First-principles data

Se + Y system (two neutral atoms in free space), lowest state found, referenced to the free atoms
functional: scalar-relativistic CCSD(T)
remark: not checked against measurements
interaction energy (0.4 Å apart): 3951.0 eV
interaction energy (0.45 Å apart): 2839.5 eV
interaction energy (0.6 Å apart): 1136.1 eV
interaction energy (0.7 Å apart): 647.6 eV
interaction energy (0.8 Å apart): 397.9 eV
interaction energy (0.9 Å apart): 257.5 eV

amorphous SiO$_2$ with 4.1 OH/nm², reaction O-H* + MoO2Cl2 → O-MoO2Cl* + HCl at a full inhibitor layer of 1,2,4-triazole (bound by triazole + OH* → C2H2N3* + H2O; 3.4 per nm²), less one molecule per cell,, 10 Pa gas pressure, 1.45 nm² cell
functional: transition-state theory on HSE06-D3(BJ)//r²SCAN+rVV10
remark: not checked against measurements; one patch of a glass that a learned potential made; the slab has a lower form; with estimated vibrations
log10 of the net rate per site in s⁻¹, ignoring competing reactions (250 °C): 1.5
log10 of the net rate per site in s⁻¹, ignoring competing reactions (400 °C): 1.1
log10 of the net rate per site in s⁻¹, ignoring competing reactions (550 °C): 0.8

body-centered cubic Mo(100) with one adsorbed F atom in each surface cell, surface cell area 159 Å²
functional: PBEsol + Boltzmann transport
remark: the same calculation in r2SCAN missed its lab check; the bare face reconstructs in this cell
diffuseness 1 - p of electron scattering (share of drift momentum lost, 0 if specular): 0.661
added resistivity times thickness per surface of a thick film: 8.10 μΩ cm nm
diffuse-scattering cross-section per defect: 6.2 Å²
rise in resistivity times thickness over the clean surface's, scaled to one defect per nm²: 0.76 μΩ cm nm

bixbyite indium sesquioxide, N$_{i}$, charge +1, spin 1, about C1 symmetry, nucleus: In with 5 O at 2.07 to 2.22 Å and 1 N at 2.42 Å, 2.42 Å from the atom with the most spin
functional: PBEsol on HSE06 geometries
quadrupole coupling eQVzz/h of ¹¹⁵In: 137 MHz
net spin on the atom (in its Voronoi cell): 0.026 electrons

4H-SiC (space group P63mc), Cr on Si's site, 4H polytype, charge -1, spin 3/2, on the quasi-cubic site of Si, about Cs symmetry, nucleus: Si with 4 C at 1.85 to 1.89 Å, 3.08 Å from the atom with the most spin, mean of 4 alike
functional: DD-PBE0 on HSE06 geometries
net spin on the atom (in its Voronoi cell): 0.022 electrons

gallium(III) nitride (GaN), Sc$_{Ga}$-Vac$_{Ga}$, total magnetic moment 1 μB for q = -2 and 0 μB for q = -3
functional: DD-r²SCAN
remark: such values missed their lab check
relaxation energy (charge -2, from the geometry of charge -3): 0.61 eV
Huang Rhys factor (charge -2, from the geometry of charge -3): 14
effective phonon energy (charge -2, along the -2/-3 configuration coordinate): 38 meV
relaxation energy (charge -3, from the geometry of charge -2): 0.68 eV
Huang Rhys factor (charge -3, from the geometry of charge -2): 15
effective phonon energy (charge -3, along the -2/-3 configuration coordinate): 41 meV

V-phase AlSc$_2$Si$_2$, after r2SCAN structural relaxation
functional: LAK
product ρλ of resistivity and mean free path (constant mean free path, along a): 23.0 ×10⁻¹⁶ Ω m²
product ρλ of resistivity and mean free path (constant mean free path, along c): 20.6 ×10⁻¹⁶ Ω m²
product ρλ of resistivity and mean free path (constant mean free path, from the conductivity's mean over directions): 22.1 ×10⁻¹⁶ Ω m²

magnesia (MgO), B$_{Mg}$-Na$_{Mg}$, defect charge 0, Cs point symmetry
functional: PBEsol at r²SCAN's lattice
mean distance from B to 3 O neighbours (for the defect's B): 1.413 Å
mean distance from Na to 3 O neighbours (for the defect's Na): 2.163 Å